Simulation summary

surface reaction CCNH2_ads → CCNH_ads + H_ads on NiSi(111), Ni/Si termination | r2SCAN+rVV10//rev-vdW-DF2 (remark: the same calculation in rev-vdW-DF2 missed its lab check) | activation barrier relative to the adsorbed reactant 1.10 eV
Si(100)-(2×1), with one Cl on each dimer atom, etch step Cl(g) → Cl (on the site's own Si), with the surface's Ge-Si (the named bond) parted (the first reaction of Cl• near the Si-Ge back bond of (*Ge)(*Si)SiCl2; once the site has reacted with 1 Cl2; Ge in place of one of the site's Si neighbours), 1.18 nm² cell | rev-vdW-DF2//r2SCAN+rVV10 (remark: not checked against measurements; includes the strain of a crowded layer; without the halogen atom's spin-orbit coupling) | E_ads of the reactant prior to reaction (more negative = stronger binding) -0.56 eV
C at the Ir(111)/TaN(0001) coincidence interface with Ta-terminated WC-type TaN, 1 solute per 1.02 nm², 16:13 surface unit cell match, twist angle 13.9°, TaN strain 2.7% and 2.7% | DFT-PBEsol (remark: not checked against measurements; an idealized interface, with no sites tried inside the TaN) | segregation energy at the most stable site, relative to an interstitial site in bulk Ir (negative = favorable segregation) -2.10 eV
first transition state in the aqueous cleavage of the Si-O bond of Si(CH3)(OH)2-OSi(OH)3 (a cluster model of a low-k organosilicate) by water, 3 further explicit waters, in pure water, associative path; at this point: Si-O forms and 2 H transfers | ωB97M-V/SMD//B3LYP-D4 | Wiberg bond index of the Si–O bond to the leaving group 0.64 | intrinsic atomic orbital (IAO) charge on the Si center 1.78 e | IAO atomic charge on the departing O atom -1.02 e | forming-bond Si–O Wiberg index 0.50
BN in F-43m, C on N's site, in its lowest form at each charge | DD-r2SCAN (remark: not checked against measurements) | elastic dipole P at charge -1, Fermi level at the valence band maximum, with P_ij = P δ_ij (positive for expansion of the host) 5.6 eV
amorphous SiO2 with 4.1 OH per nm², etch step (*O)2SiF2 + CF2(g) → (*O)SiF2-CF2-*O (CF2 inserting into the Si-O back bond; once the site has reacted with 1 HF), at a site with one Si that starts bonded to F at 1.57, F at 1.58, O at 1.59 and O at 1.61 Å, whose 1.61 Å bond breaks, 1.45 nm² cell | transition-state theory on HSE06-D3(BJ)//r2SCAN+rVV10 (remark: r2SCAN+rVV10 missed its lab check on barriers; one patch of a glass that a learned potential made; one site of one small amorphous model; the surface is metastable, as it has a lower form) | common logarithm of the rate in s⁻¹ per empty site for crossing the barrier from the gas at 1 Torr and 25 °C -5.4 | common logarithm of the rate in s⁻¹ per empty site for crossing the barrier from the gas at 1 Torr and 250 °C -2.7 | common logarithm of the rate in s⁻¹ per empty site for crossing the barrier from the gas at 1 Torr and 600 °C -1.1 | common logarithm of the rate coefficient in s⁻¹ for crossing the barrier from the adsorbed state at 25 °C 0.4 | common logarithm of the rate coefficient in s⁻¹ for crossing the barrier from the adsorbed state at 250 °C 5.0 | common logarithm of the rate coefficient in s⁻¹ for crossing the barrier from the adsorbed state at 600 °C 7.5
ScAl in No. 221, H_{i} diffusion, without tunneling correction | r2SCAN+rVV10 + harmonic transition-state theory on rescaled r2SCAN geometries and vibrations (remark: not checked against measurements) | log₁₀[D(100 °C)/(m² s⁻¹)] -10.5 | log₁₀[D(400 °C)/(m² s⁻¹)] -8.5 | log₁₀[D(800 °C)/(m² s⁻¹)] -7.6 | apparent activation energy of the diffusion coefficient at 400 °C 0.32 eV | common logarithm of the diffusion frequency factor D₀ in m²/s at 400 °C -6.1
the reaction TiI4(g) + 2 SiH4(g) → TiSi2(s) + 2 H2(g) + 4 HI(g) | rev-vdW-DF2 (remark: this method missed its lab check, putting depositions too far uphill) | ΔE_rxn (electronic) 2.41 eV | reaction Gibbs energy at 200 °C with all gaseous species at partial pressures of 1 bar 0.56 eV | reaction Gibbs energy at 300 °C with all gaseous species at partial pressures of 1 bar 0.22 eV | reaction Gibbs energy at 400 °C with all gaseous species at partial pressures of 1 bar -0.12 eV
hydroxylated monoclinic HfO2(-111) surface (2.3 terminal OH/nm², 2.3 bridging OH/nm²), surface Hf atom (bonded to 6 O, and to C of the adsorbate; 1.6 Å below the adsorbate-free surface's top heavy atom) beside intact adsorbed AlEt3, adsorbate coverage of 0.76 per nm² | PBEsol ΔSCF on r2SCAN+rVV10 geometries (remark: its lab check passed, but had no case like this; its calibration, in a metal, may not carry over; a bond of the surface opens; less sure for a transition metal in a compound) | Hf 4f7/2 BE (vs. E_vac of the adsorbate-free surface, one-point calibration to experiment) 20.97 eV
amorphous InGaZnO4, O atom (bonded to 1 In, 1 Ga and 2 Zn; 3.07 Å from the defect) at interstitial H (charge +1; as a hydroxyl; nearest metals Ga at 2.4 Å, Zn at 2.4 Å, Zn at 2.5 Å, Zn at 2.8 Å and Ga at 2.9 Å) | DFT-r2SCAN (remark: such values missed their lab check; a learned potential made the glass; the sign means little, as η is near 1) | ¹⁷O quadrupole coupling constant (C_Q) -3.18 MHz | electric-field-gradient (EFG) asymmetry η 0.95
zinc-blende GaP, interstitial copper atom | DD-RSH-CAM | r_min(Cu–P), charge state q = +1 2.38 Å | r_min(Cu–P), charge state q = 0 2.38 Å
the reaction CH2* → CH* + H* on Si-terminated tetragonal MoSi2(112) | harmonic transition-state theory on rev-vdW-DF2 (remark: this method missed its lab check on barriers; the surface itself rearranges) | log10 of the reverse rate coefficient in s⁻¹ per surface site at 300 °C, for unit coverages of the reacting species 4.2